Simulation summary

formula; space group; theory; volume [Å³/atom]
K3TaTe4; Cmc21; r²SCAN+rVV10; 38
monoclinic MoZrSc₂N₄; P2/c; r2SCAN; 11